Calculated properties

Compound, Symmetry, System, Functional, Formation energy [eV]
silver tin selenide (Ag₄SnSe₅), "I4/m, tetragonal", "neutral silver monovacancy (VAg), 40-atom simulation cell, with respect to the elemental phases", DFT (PBEsol), 0.45